Computed values

the reaction SiHCl3* → SiCl3* + H* on Si-terminated IrSi(011) (axes b < a < c) precovered with 3.8 PF3 per nm² (1.57 nm² cell) was studied in RPBE//rev-vdW-DF2, where its apparent activation energy relative to the gas-phase reactant equals 1.57 eV and its change in transition-state energy from the clean surface, with both energies relative to the gas equals 1.17 eV.

Within r2SCAN, grain boundary diffusion of H in bcc W along the Σ5(210)[001] symmetric tilt boundary (remark: this method missed its lab check) is found to have a diffusion barrier of interstitial H along [001] of 0.21 eV and a diffusion barrier of interstitial H along [12̄0] of 0.78 eV.

The reaction Co(CO)* + CO(g) → Co(CO)2* at the added Co atom (originally bonded to 4 Cl) on CoCl₂(101̄4) with one added CoCl₂ unit (1.49 nm² cell) was studied in HSE06-D3(BJ)//r2SCAN+rVV10 (remark: not checked against measurements), where its reaction energy for uptake of the ligand equals -0.45 eV.

The 11 O atoms (those within 4 Å of the defect) at interstitial H (charge -1; as H on metal; nearest metals In at 1.9 Å, In at 2.0 Å, Zn at 2.5 Å, In at 3.0 Å and In at 3.6 Å) in amorphous 10:1:1 indium-gallium-zinc oxide was studied in r2SCAN (remark: not checked against measurements; a learned potential made the glass; usually not the lowest form at this charge; without the cell's charged background, about 0.2 eV higher per unit of positive charge), where its initial-state ⟨E_B(defect) − E_B(no defect)⟩ for the O 1s level of the same atoms equals -0.26 eV.

Within r2SCAN ΔSCF, Zr incorporated on the Al sublattice neighboring B incorporated on the Al sublattice in wurtzite aluminum nitride (charge +1, atom: B with 4 N at 1.63 to 1.70 Å, part of the defect) (remark: such values missed their lab check, which had only other elements) is found to have a B 1s core-level binding energy shift relative to substitutional B on the Al site in charge state 0 of 0.47 eV, a B 1s initial-state CLS vs. B_Al (q = 0) of 0.48 eV and a final-state component of the B 1s CLS (vs. B_Al with q = 0) of -0.01 eV.

Within HSE06 at r2SCAN's lattice, N incorporated on the O sublattice neighboring Mg incorporated on the Zr sublattice in monoclinic zirconia (space group P2₁/c) (charge +3, at a 3-fold site of O, C1 symmetry) is found to have a mean separation of the defect's nitrogen atom from 2 neighbouring oxygen atoms of 1.251 Å.

Within r2SCAN-D4//ωB97X-D3(BJ), the gas-phase oxidative addition of CH₃OH to RhCl(PF₃) to form RhH(CH₃O)Cl(PF₃) (remark: the same calculation in ωB97M-V missed its lab check on activation energies) is found to have a Δ‡H at 298 K (singlet PES, referenced to separated reactants) of -34.0 kJ mol⁻¹.

Within PBE0-D3(BJ)/SMD//B3LYP-D4, the aqueous oxidation of the Si-Si bond of Si(SiH3)(OH)2-SiH3 (a cluster model of silicon) by H2SO5 (3 further explicit waters, etchant at 1 mol/L, its parts already together, one-step oxidation) (remark: this method missed its lab check; the change with temperature is unreliable) is found to have a log10 of the pseudo-first-order Eyring rate constant per bond in s⁻¹ at 80 °C and 1 mol/L preassociated etchant of -1.5 and a log10 of the pseudo-first-order Eyring rate constant per bond in s⁻¹ at 130 °C and 1 mol/L preassociated etchant of -0.9.

Within LAK ΔSCF on r2SCAN geometries, a Zn atom (neighbours O at 1.98, 2.00 and 2.02 Å; H at 1.65 Å; nearest metal Ga at 2.94 Å; 1.65 Å from the defect) at an O vacancy holding one H (charge +1; as H on metal; the missing O was bonded to 1 Ga and 3 Zn; nearest metals Zn at 2.0 Å, Zn at 2.2 Å, Ga at 2.3 Å, Zn at 2.7 Å and Zn at 3.3 Å) in amorphous 2:1:2 indium-gallium-zinc oxide (remark: not checked against measurements; a learned potential made the glass; without the cell's charged background, about 0.2 eV higher per unit of positive charge) is found to have a XPS chemical shift ΔE_b of the Zn 2p level relative to its mean in the defect-free film of 0.10 eV.

the gas-phase silylation Ni(tmeda)Cl2 + SiHCl3 → Ni(SiCl3)(tmeda)Cl + HCl (tmeda: tetramethylethylenediamine) was studied in PBE0-D3(BJ)//ωB97X-D3(BJ) (remark: not checked against measurements; a ground state's spin is unsure), where its ΔH_rxn at 298 K equals 81.8 kJ mol⁻¹.

Within r2SCAN+rVV10, Ge(100)-(2×1), with one Cl on each dimer atom, after replacing 6.3 Cl per nm² by F (1.28 nm² cell) is found to have a mean QTAIM (Bader) atomic charge in the starting surface, surface Ge subsequently bonded to 1 added F of 0.52 e, a q_Ge from Bader analysis, averaged over surface Ge with 1 bonded added F, after modification of 0.72 e, a mean Ge–Ge back-bond length before modification, for back bonds that stay intact, surface Ge bonded to 1 of the added F of 2.473 Å and a d_bb(Ge–Ge), mean over intact back bonds, after modification, surface Ge bonded to 1 added F of 2.470 Å.

Zr_Ta in a-Ta₅₀N₃₂O₁₈ (mean over sites) was studied in PBEsol on r2SCAN geometries (remark: not checked against measurements; a learned potential made the glass; sites were chosen for an easy hop of the host's atom), where its defect-pair binding energy with a neighbouring V_Ta (positive: attractive, negative: repulsive) equals 0.34 eV, its activation barrier for a jump into an adjacent vacant Ta site equals 0.92 eV and its difference in vacancy-mediated diffusion activation energy from Ta self-diffusion, taken as barrier difference less vacancy binding energy equals -0.90 eV.

The reaction H2 → H* + H* (dissociative adsorption) on adsorbate-free Ti(0001) (1.19 nm² cell) was studied in RPBE//r2SCAN+rVV10 (remark: not checked against measurements; its electronic state is in doubt; r2SCAN+rVV10's magnetism here may be an artefact), where its reaction energy from separated reactants to product equals -1.79 eV and its reaction energy relative to the separated reactants, product at the best site found equals -1.97 eV.

Within PBEsol, the band of the bend of OH bonded to Ga and In (the lower in wavenumber of 2 such; one mode per cell) at the reacting site before the step O-H* + Si2Cl6 → O-Si(SiCl3)Cl2* + HCl (SiCl3 = trichlorosilyl) on amorphous InGaZnO₄ surface carrying 6.9 × 10¹⁴ OH/cm² (1.2 nm² cell) (remark: not checked against measurements; one small patch, and a learned potential made the glass; less sure, as it couples to atoms that were held) is found to have an infrared band strength per cell for out-of-plane polarisation of 17 km/mol.

the aqueous oxidation of the Si-P bond of SiH2(OH)-PH2 (a cluster model of phosphorus-doped silicon) by H2O2 with F⁻ (3 further explicit waters, etchant at 1 mol/L, its parts already together, multistep oxidation) was studied in ωB97M-V/SMD//B3LYP-D4 (remark: this method missed its lab check; the change with temperature is unreliable), where its Gibbs free energy of activation ΔG‡ at 80 °C for the greatest climb from the reactants or any previously reached minimum equals 90.9 kJ mol⁻¹ and its log10 of the pseudo-first-order Eyring rate constant per bond in s⁻¹ at 80 °C and 1 mol/L preassociated etchant equals -0.6.

The etch step (*O)3SiF + HF(g) + iPrOH(g) → (*O)2SiF2 + *OH + CH3(CH(CH3)(OH))(g) (HF breaking the Si-O back bond, with iPrOH as the proton's relay) on amorphous SiO2 with 4.1 OH per nm² (at the Si that starts bonded to F at 1.58, O at 1.60, O at 1.61 and O at 1.63 Å, whose 1.61 Å bond breaks, 1.45 nm² cell) was studied in HSE06-D3(BJ)//r2SCAN+rVV10 with a ωB97M-V cluster correction (remark: r2SCAN+rVV10 missed its lab check on barriers; a higher saddle may lie on the way; one patch of a glass that a learned potential made; one site of one small amorphous model; the reference surface relaxed to a lower form; the surface is metastable, as it has a lower form), where its activation energy from the adsorbed state equals 1.07 eV.